According to r2SCAN+rVV10 with HSE06 band edges, Se on the S site in 2H-MoS2 (at the defect's most favorable μ limit) has a midgap formation energy of 0.01 eV. At the r2SCAN with HSE06 band edges level, interstitial C in 21R-SiC (R3m) (in the growth that favours it most) shows a midgap formation energy of 6.20 eV. According to r2SCAN+rVV10 with HSE06 band edges, Ni on Ag's site in BaAgAs (P63/mmc) (in the growth that favours it most) has a midgap formation energy of 0.34 eV. According to r2SCAN+rVV10 with HSE06 band edges, a Ca monovacancy in rhombohedral SrCaTeSe (R3m) (at the defect's most favorable μ limit) has a midgap formation energy of 0.93 eV. At the r2SCAN+rVV10 with HSE06 band edges level, Fe on Ca's site in Ca6Sb2AsP (P21/c) (site 4e at 0.37 0.05 0.25, in the growth that favours it most) shows a midgap formation energy of 2.01 eV. At the r2SCAN with HSE06 band edges level, Eu on the La site in monoclinic La2ScAlO6 (P21/c) (at the defect's most favorable μ limit) shows a midgap formation energy of 0.22 eV. At the r2SCAN+rVV10 with HSE06 band edges level, In vacancy in chalcopyrite InAlAs2 (I-42d) (in the growth that favours it most) (remark: further charges may be stable) shows a midgap formation energy of 2.94 eV. At the r2SCAN with HSE06 band edges level, Nb on the Ti site in tetragonal Rb2Cu2TiS4 (P42/mcm) (at the defect's most favorable μ limit) (remark: further charges may be stable) shows a midgap formation energy of 0.60 eV. According to r2SCAN+rVV10 with HSE06 band edges, a Cd interstitial in wurtzite CdSe (P63mc) (at the defect's most favorable μ limit) (remark: further charges may be stable) has a midgap formation energy of 0.58 eV. According to r2SCAN+rVV10 with HSE06 band edges, Ho on the Zn site in monoclinic Mg2ZnTe3 (Cc) (at the defect's most favorable μ limit) has a midgap formation energy of 1.29 eV. At the r2SCAN with HSE06 band edges level, Tb on Cd's site in CdZn3O4 (Pmn21) (in the growth that favours it most) (remark: further charges may be stable) shows a midgap formation energy of -0.64 eV. At the r2SCAN+rVV10 with HSE06 band edges level, I on the Se site in monoclinic Sr2Si2Se5 (P21/c) (lattice site 4e (0.33, 0.51, 0.29), growth environment where the defect forms most readily) (remark: further charges may be stable) shows a midgap formation energy of 0.85 eV.